With HSE, we obtain for the hydrogen–titanium complex (H_i–Ti_Hf) in o-HfO2 (space group Pca2_1, no. 29) (charge -2, spin 1/2, about C1 symmetry, nucleus: Hf with 7 O at 2.05 to 2.29 Å, 3.39 Å from the atom with the most spin) (remark: hardly checked against measurements for such a metal; the electron may be partly the host's own; the isotropic part lacks core polarization) a principal ¹⁷⁷Hf hyperfine value (smallest in size) of 5.35 MHz, a principal ¹⁷⁷Hf hyperfine value (middle in size) of 5.71 MHz and a principal ¹⁷⁷Hf hyperfine value (largest in size) of 6.20 MHz.

With r2SCAN+rVV10, we obtain for the band of the Ga-O stretch of OH bonded to Ga (the higher in wavenumber of 2 such; one mode per cell) at the reacting site before the step O-H* + O-ZnEt* → (O)2Zn* + C2H6 (earlier: ZnEt2 binds at O-H and loses Et as C2H6) on amorphous InGaZnO4 with 6.9 OH per nm² (1.2 nm² cell) (remark: such values missed their lab check in r2SCAN+rVV10; one small patch, and a learned potential made the glass) a harmonic wavenumber of 685 cm-1 and a harmonic wavenumber with D in place of H of 669 cm-1.

With ωB97M-V/SMD//B3LYP-D4, we obtain for the aqueous cleavage of the Si-O bond of Si((CH2)3NH2)(OH)2-OSiH3 (a cluster model of a low-k film or a silane's monolayer) by acid hydrolysis with H3O⁺ (3 further explicit waters, etchant at 1 mol/L, an alternative to the lowest path found, associative path) (remark: this method missed its lab check) a Gibbs energy barrier at 25 °C (largest rise from the reactants or any minimum reached first) of 90.9 kJ/mol.

Calculations on cubic SrTiO3 (Pm-3m) with F on 4.17% of the O sites (2.1×10²¹ cm⁻³) (periodic array of neutral dopants, at the undoped r2SCAN lattice, site symmetry 4/mmm) with r²SCAN (remark: not checked against measurements; forms that distort the whole host were lower; the moment in the relaxation may come from a coarse k-mesh) yield a magnetic moment per dopant of 0.88 μB.

With r2SCAN+rVV10, we obtain for cubic rocksalt (B1) AlN with beryllium and tin substituting 16.7% and 16.7% of the cations, respectively (stress-free, one quasi-random Al32Be8Sn8N48 cell) (remark: this method missed its lab check) an energy relative to the wurtzite phase of 419.3 meV per formula unit.

Calculations on a Ga atom (neighbours O at 1.83, 1.85 and 1.87 Å; H at 1.63 Å; nearest metal Ga at 2.98 Å; 1.63 Å from the defect) at an O vacancy holding one H (charge +1; as H on metal; the missing O was bonded to 2 Ga and 1 Zn; nearest metals Ga at 1.8 Å, Zn at 1.9 Å, Ga at 2.8 Å, Ga at 3.2 Å and In at 3.5 Å) in amorphous In-Ga-Zn oxide (In:Ga:Zn = 10:1:1) with LAK ΔSCF on r2SCAN geometries (remark: not checked against measurements; a learned potential made the glass; without the cell's charged background, about 0.2 eV higher per unit of positive charge) yield a core-level Ga 2p binding-energy shift (relative to its element's mean in the defect-free film) of -0.06 eV.

With r2SCAN+rVV10, we obtain for an isolated Hf atom adsorbed on the clean α-Al2O3(0001) surface (remark: this method missed its lab check on metal adatoms; the program warned about an electronic state; one such structure, met by chance) an adsorption energy from the free atom, once it has entered or rearranged the surface of -4.947 eV.

Calculations on Gd-doped m-Hf0.75Zr0.25O2 (P21/c), 12.5 cat% Gd, with 3.12% compensating O vacancies (stress-free, one quasi-random Hf21Zr7Gd4O62 cell) with r²SCAN yield a mean static permittivity (at fixed strain) of 18.3, a lowest principal static permittivity (at fixed strain) of 15.8, a middle principal static permittivity (at fixed strain) of 18.8 and a highest principal static permittivity (at fixed strain) of 20.3.